{"compound": "Mg4NiSn", "space_group": "Immm", "system": "(011) surface", "method": "the study of adsorption in HSE06 (starting from r²SCAN's structures)", "ΔE_ads(OH) at the HSE06 level [eV]": -1.63}
{"compound": "BiCaO₃", "space_group": "P2₁/c", "system": "(113̄) surface", "method": "the study of adsorption in HSE06 (starting from r²SCAN's structures)", "remark": "at this coverage", "ΔE_ads(OH) at the HSE06 level [eV]": 0.84}
{"compound": "orthorhombic CrLaO₃", "system": "(121) surface", "method": "the study of adsorption in HSE06 (starting from r²SCAN's structures)", "ΔE_ads(OH) at the HSE06 level [eV]": -0.04}
{"compound": "Ni5Cu3", "space_group": "R-3m", "system": "(0001) surface", "method": "the study of adsorption in HSE06 (starting from r²SCAN's structures)", "ΔE_ads(OH) at the HSE06 level [eV]": -0.68, "DFT-HSE06 adsorption energy of atomic chlorine [eV]": -1.59, "HSE06 adsorption energy difference E_ads(Cl) − E_ads(OH) [eV]": -0.908}
{"compound": "FeLaSrO₄", "space_group": "I4mm", "system": "(110) surface", "method": "the study of adsorption in HSE06 (starting from r²SCAN's structures)", "ΔE_ads(OH) at the HSE06 level [eV]": 0.25}
{"compound": "VBO₄", "space_group": "I4̄", "system": "(100) surface", "method": "the study of adsorption in HSE06 (starting from r²SCAN's structures)", "ΔE_ads(OH) at the HSE06 level [eV]": 2.50}
{"compound": "NiLiSbO₄", "space_group": "Imma", "system": "(110) surface, slab: large", "method": "the study of adsorption in HSE06 (starting from r²SCAN's structures)", "ΔE_ads(OH) at the HSE06 level [eV]": 0.73}
{"compound": "CrFeTeO₆", "space_group": "P4₂nm", "system": "(110) surface", "method": "the study of adsorption in HSE06 (starting from r²SCAN's structures)", "ΔE_ads(OH) at the HSE06 level [eV]": 0.43}
{"compound": "CuZr₂Ge₄", "space_group": "Cmcm", "system": "(010) surface, slab: large", "method": "the study of adsorption in HSE06 (starting from r²SCAN's structures)", "ΔE_ads(OH) at the HSE06 level [eV]": -0.089}
{"compound": "Pt₂Pd₂Ca₂P₃", "space_group": "I4̄m2", "system": "(114) surface", "method": "the study of adsorption in HSE06 (starting from r²SCAN's structures)", "ΔE_ads(OH) at the HSE06 level [eV]": -0.29, "DFT-HSE06 adsorption energy of atomic oxygen [eV]": 0.00, "HSE06 adsorption energy difference E_ads(O) − E_ads(OH) [eV]": 0.30}
{"compound": "VYO₄", "space_group": "I4₁/amd", "system": "(110) surface", "method": "the study of adsorption in HSE06 (starting from r²SCAN's structures)", "ΔE_ads(OH) at the HSE06 level [eV]": 2.10}
{"compound": "KV3O7", "space_group": "C2/m", "system": "(001) surface", "method": "the study of adsorption in HSE06 (starting from r²SCAN's structures)", "ΔE_ads(OH) at the HSE06 level [eV]": 2.02}
{"compound": "BaCd2O3", "space_group": "Pmmn", "system": "(100) surface", "method": "the study of adsorption in HSE06 (starting from r²SCAN's structures)", "ΔE_ads(OH) at the HSE06 level [eV]": 1.85}
{"compound": "La₃SbO₇", "space_group": "Cmcm", "system": "(101) surface", "method": "the study of adsorption in HSE06 (starting from r²SCAN's structures)", "ΔE_ads(OH) at the HSE06 level [eV]": 0.52}
{"compound": "SnTiO₃", "space_group": "I4/m", "system": "(110) surface", "method": "the study of adsorption in HSE06 (starting from r²SCAN's structures)", "ΔE_ads(OH) at the HSE06 level [eV]": 1.16}
{"compound": "Zn₉Au₂Sr", "space_group": "I4₁/amd", "system": "(110) surface", "method": "the study of adsorption in HSE06 (starting from r²SCAN's structures)", "ΔE_ads(OH) at the HSE06 level [eV]": -1.05, "DFT-HSE06 adsorption energy of atomic chlorine [eV]": -1.83, "HSE06 adsorption energy difference E_ads(Cl) − E_ads(OH) [eV]": -0.784}
{"compound": "WMgLaNaO₆", "space_group": "C2/m", "system": "(001) surface", "method": "the study of adsorption in HSE06 (starting from r²SCAN's structures)", "ΔE_ads(OH) at the HSE06 level [eV]": 1.83}
{"compound": "tetragonal MoZnSr₂O₆", "system": "(112) surface", "method": "the study of adsorption in HSE06 (starting from r²SCAN's structures)", "ΔE_ads(OH) at the HSE06 level [eV]": 0.61}
{"compound": "LaLuO3", "space_group": "Pnma", "system": "(100) surface", "method": "the study of adsorption in HSE06 (starting from r²SCAN's structures)", "ΔE_ads(OH) at the HSE06 level [eV]": 0.93}
{"compound": "GaFe₂LaCa₂O₈", "space_group": "Pm", "system": "(001) surface", "method": "the study of adsorption in HSE06 (starting from r²SCAN's structures)", "ΔE_ads(OH) at the HSE06 level [eV]": 0.31}
{"compound": "SnNiO₃", "space_group": "R3̄", "system": "(0001) surface", "method": "the study of adsorption in HSE06 (starting from r²SCAN's structures)", "ΔE_ads(OH) at the HSE06 level [eV]": 1.47}
{"compound": "Pt₈Ca₂P", "space_group": "Amm2", "system": "(151) surface", "method": "the study of adsorption in HSE06 (starting from r²SCAN's structures)", "remark": "on one of two sides that nearly tie", "ΔE_ads(OH) at the HSE06 level [eV]": -0.32}